First-principles data

| Compound | Symmetry | Case | Functional | Remark | Result |
|---|---|---|---|---|---|
| HfB2 | P6/mmm | Ru substitutional on B (Ru_{B}), element-rich limits at μi = μi(pure element) or where a vacancy formation energy reaches zero, other compounds neglected | optB86b-vdW on r²SCAN geometries | not checked against measurements; may not be converged with the cell's size | solution energy of Ru under Hf-rich conditions, relative to bulk Ru 4.54 eV; solution energy of Ru under B-rich conditions, relative to bulk Ru 6.10 eV |
| clean Rh(111) surface | - | intact adsorbed MgCp2, 1.01 nm⁻² coverage | r²SCAN on r²SCAN+rVV10 geometries | partly dissociated, with a bond stretched by over 18%; at best metastable, as a reacted form is lower | work function of the adsorbate-covered surface 3.83 eV |
| bare a-InGaZnO4 surface | - | surface Zn atom (bonded to 3 O, and to Cl of the adsorbate; 1.6 Å below the adsorbate-free surface's top heavy atom) beside intact adsorbed TaCl5, 0.86 nm⁻² coverage | PBEsol ΔSCF on r²SCAN+rVV10 geometries | its lab check passed, but had no case like this; one small patch, and a learned potential made the glass; partly dissociated, with a bond stretched by over 18%; its calibration, in a metal, may not carry over; a bond of the surface opens | Zn 2p3/2 XPS binding energy referred to the vacuum level of the surface before adsorption and calibrated to a single measured peak 1027.23 eV |
| clean Ru(0001) surface | - | RuO4 adsorbed on a full inhibitor layer of acetylacetone (enol) (bound by Hacac → C5H7O2* + ½ H2; 2.5 per nm²), 10 Pa gas pressure, 1.57 nm² cell | transition-state theory on r²SCAN+rVV10 | not checked against measurements; with estimated vibrations | log10(equilibrium coverage) of the molecularly adsorbed species at 250 °C, as a fraction of sites and with reactions neglected 0.0 |